First-principles data

Crystal & Symmetry & Method & K$_{0}$ [GPa] \\
\hline
monoclinic SeS$_{3}$ & P2$_{1}$, no. 4 & r²SCAN+rVV10 & 12 \\